α-cristobalite SiO₂(101) slab terminated by 2.4 Me3SiO and 2.4 OH groups per nm² of surface, surface Si atom (bonded to 4 O; 4.9 Å below the surface's top heavy atom; one of 4 alike)
functional: r2SCAN+rVV10
remark: one of several forms of this termination
bond length Si-O: 1.62 Å

Si₀.₅Ge₀.₅(100) with OH and H coadsorbed at the Si and Ge sites, respectively, of every dimer, on alternate sides of the row, surface Si atom (bonded to O and 2 Ge, and to O of the adsorbate; 0.9 Å below the adsorbate-free surface's top heavy atom) beside reacted O2 (inserted into a surface Si-Si bond), adsorbate coverage of 0.82 per nm²
functional: r2SCAN+rVV10
remark: one random arrangement of the alloy; other products may be lower
bond length Si-O: 1.65 Å
shortest bond length Si-Ge: 2.41 Å
longest bond length Si-Ge: 2.42 Å
bond length Si-O (to the adsorbate): 1.68 Å

gaseous tetramethoxysilane (Si(OMe)4), Si atom (bonded to 4 O), gas phase, single molecule
functional: r2SCAN+rVV10
bond length Si-O: 1.62 Å

clean Ru(0001), Si atom (bonded to O and 3 C) of intact adsorbed SiMe3(OMe), adsorbate coverage of 0.99 per nm²
functional: r2SCAN+rVV10
bond length Si-O: 1.70 Å
shortest bond length Si-C: 1.85 Å
longest bond length Si-C: 1.87 Å
height above the adsorbate-free surface's top heavy atom: 3.5 Å

clean NiSi(010) slab (Miller indices referred to the Pnma cell with b shortest), Si atom (bonded to O and 3 C) of intact adsorbed SiMe3(OMe), adsorbate coverage of 0.89 per nm²
functional: r2SCAN+rVV10
remark: the thin slab distorts; the surface is metastable, as it has a lower form
bond length Si-O: 1.75 Å
shortest bond length Si-C: 1.85 Å
longest bond length Si-C: 1.86 Å
height above the adsorbate-free surface's top heavy atom: 3.2 Å

m-HfO₂, copper–silicon complex (Cuᵢ–Si_{Hf}), defect charge +1, C1 point symmetry
functional: RPBE at r2SCAN's lattice
remark: the structure may be metastable in r2SCAN
bond length Si-O (the shortest at the defect): 1.682 Å

silicon (100) surface (2×1) whose dimers each carry one hydrogen atom and one OH group, with all the groups on the same side of the row, surface Si atom (bonded to O and 3 Si; 1.5 Å below the surface's top heavy atom; one of 4 alike)
functional: r2SCAN+rVV10
bond length Si-O: 1.67 Å
shortest bond length Si-Si: 2.35 Å
longest bond length Si-Si: 2.42 Å